Calculated properties

Task: estimate the GGA-PBE result for PtSSe in C2/m.
Answer: density of states within about 0.4 eV of the Fermi level 0.184 states/eV per atom

Q: What does r²SCAN give for the As_{Si} defect in Ta6GeSi in Pm-3 (on 1 of 4 sublattice sites)?
A: The density of states within about 0.4 eV of the Fermi level is 0.846 states/eV per atom.

Q: What does optB88-vdW give for Cd3S2Te in C2/m?
A: The density of states within about 0.4 eV of the Fermi level is 0.150 states/eV per atom.

Q: What does r²SCAN give for Ta3Nb4W in Pmmm?
A: The density of states within about 0.4 eV of the Fermi level is 1.210 states/eV per atom and the energy of mixing from Ta3W5 and Ta3Nb5 in the Pmmm structure is 14.79 meV/atom.

Task: estimate the r²SCAN+rVV10 result for the V_{Sn}[0] defect in TiSn2Se6 in R-3 (periodic cell with 36 atoms).
Answer: density of states within about 0.4 eV of the Fermi level 0.476 states/eV per atom

Task: estimate the GGA-PBE result for Zr3TaSi2Ge2 in Fmmm.
Answer: density of states within about 0.4 eV of the Fermi level 0.480 states/eV per atom

Task: estimate the r²SCAN result for a sheet of TiSSe (remark: doubtful).
Answer: density of states within about 0.4 eV of the Fermi level 0.175 states/eV per atom

Q: What does r²SCAN give for HfTa2NbC4 in Cmmm?
A: The density of states within about 0.4 eV of the Fermi level is 0.293 states/eV per atom.

Q: What does GGA-PBE give for a neutral Ti-on-Ta antisite in TiTaAgAl3 in Amm2 (36-atom cell)?
A: The density of states within about 0.4 eV of the Fermi level is 0.529 states/eV per atom.

Task: estimate the PBEsol+SOC result for the Sb_{Ti} defect in a sheet of TiSe2 (biaxial strain ε_∥ = +3%, Sb doping level 25%).
Answer: density of states within about 0.4 eV of the Fermi level 0.370 states/eV per atom

Q: What does GGA-PBEsol give for Co4Pd3 in C2/m (remark: doubtful: the average over energy may be far from the value at the Fermi level itself, and can even change the other way)?
A: The density of states within about 0.4 eV of the Fermi level is 1.010 states/eV per atom and the spin polarisation near the Fermi level is -61.28 %.

Task: estimate the GGA-PBEsol result for NbNiAl2 in I-4m2.
Answer: density of states within about 0.4 eV of the Fermi level 0.812 states/eV per atom

Q: What does SCAN give for YCI in C2/m?
A: The density of states within about 0.4 eV of the Fermi level is 0.246 states/eV per atom.

Q: What does LDA give for B substituting for C (next to 4 Si) in GeSi2C2Sn in P3m1 (1 in 8)?
A: The density of states within about 0.4 eV of the Fermi level is 0.076 states/eV per atom.

Q: What does GGA-PBEsol give for Zr substituting for Hf in HfTa2C3 in I4/mmm (11.1% Zr)?
A: The density of states within about 0.4 eV of the Fermi level is 0.297 states/eV per atom.

Task: estimate the GGA-PBEsol result for the Zn_{Co} defect (6-fold site) in YCo5 in P6/mmm (dopant: Zn, 10%).
Answer: density of states within about 0.4 eV of the Fermi level 1.315 states/eV per atom, spin polarisation near the Fermi level -59.67 %, net spin moment of the cell 11.51 μB and largest spin moment on one atom 1.447 μB

Task: estimate the GGA-PBE result for Nb4CN3 in Pm-3m.
Answer: density of states within about 0.4 eV of the Fermi level 0.488 states/eV per atom

Task: estimate the GGA-PBE result for CaCu5-type SrPt5.
Answer: density of states within about 0.4 eV of the Fermi level 0.725 states/eV per atom

Q: What does r²SCAN give for ZnAsS in Pnma?
A: The density of states within about 0.4 eV of the Fermi level is 0.171 states/eV per atom.

Task: estimate the GGA-PBE result for Cu substituting for Pt (next to 4 Mn, 6 Ni and 2 Pt) in MnFePtNi5 in Pmm2 (1 in 4).
Answer: density of states within about 0.4 eV of the Fermi level 0.778 states/eV per atom, spin polarisation near the Fermi level -30.13 %, net spin moment of the cell 39.3 μB and largest spin moment on one atom 3.371 μB

Task: estimate the GGA-PBEsol result for the Co_{Ni} defect in fluorite-type NiSi2 (dopant: Co, 25%) (remark: doubtful).
Answer: density of states within about 0.4 eV of the Fermi level 0.167 states/eV per atom

Q: What does GGA-PBEsol give for the C_{N} defect (next to 6 Ti) in Ti3InN4 in Pm-3m (on 1 of 16 sublattice sites)?
A: The density of states within about 0.4 eV of the Fermi level is 0.428 states/eV per atom.

Task: estimate the revPBE result for HfMo2 in Fd-3m.
Answer: density of states within about 0.4 eV of the Fermi level 0.566 states/eV per atom

Task: estimate the revPBE result for SnMoSe2S2 in Pm.
Answer: density of states within about 0.4 eV of the Fermi level 0.308 states/eV per atom

Q: What does GGA-PBEsol give for the Si_{Sb} defect in rhombohedral Sb in R-3m (doped at 1 in 32, biaxially strained by +1.5% in the (0001) plane)?
A: The density of states within about 0.4 eV of the Fermi level is 0.297 states/eV per atom.

Task: estimate the SCAN result for the Ta_{W} defect (site 3 of 3) in W3Mo2N5 in Cm (dopant: Ta, 16.7%) (remark: doubtful: the cells may differ in a second way, such as a distortion that only some of them made, so their differences needn't come from the stated change).
Answer: density of states within about 0.4 eV of the Fermi level 0.458 states/eV per atom

Task: estimate the GGA-PBEsol result for jacutingaite (Pt2HgSe3).
Answer: density of states within about 0.4 eV of the Fermi level 0.188 states/eV per atom

Q: What does vdW-DF-C09 give for the V_{Si}[0] defect in a sheet of SiTe2 (periodic cell with 36 atoms) (remark: doubtful)?
A: The density of states within about 0.4 eV of the Fermi level is 0.497 states/eV per atom.

Q: What does r²SCAN give for Cs2TeSeO8 in I-4m2?
A: The density of states within about 0.4 eV of the Fermi level is 0.821 states/eV per atom.

Task: estimate the GGA-PBE result for the Ni_{Si}[0] defect in CoNiSi4 in P4/mmm (periodic cell with 24 atoms).
Answer: density of states within about 0.4 eV of the Fermi level 0.366 states/eV per atom

Q: What does GGA-PBEsol give for CaZn2AsBi in P3m1?
A: The density of states within about 0.4 eV of the Fermi level is 0.106 states/eV per atom.

Task: estimate the GGA-PBE result for Ga2Al2N3As in Cm.
Answer: density of states within about 0.4 eV of the Fermi level 0.056 states/eV per atom